Simulation summary

| Formula | System | Functional | Remark | Smallest-magnitude principal value of the ¹¹B hyperfine tensor [MHz] | Intermediate-magnitude principal value of the ¹¹B hyperfine tensor [MHz] | Principal ¹¹B hyperfine coupling constant with the largest absolute value [MHz] | Core contribution to A_iso(¹¹B) [MHz] |
|---|---|---|---|---|---|---|---|
| c-BN | silicon incorporated on the boron sublattice, charge 0, spin 1/2, about C3v symmetry, nucleus: B with 4 N at 1.55 to 1.57 Å, 2.58 Å from the atom with the most spin, mean of 3 alike | HSE06 hybrid DFT | this charge is never the stable one; the cell is far too small for this state; in a test radical the isotropic part was over 25% off the all-electron value | -0.99 | -1.00 | 1.06 | -0.51 |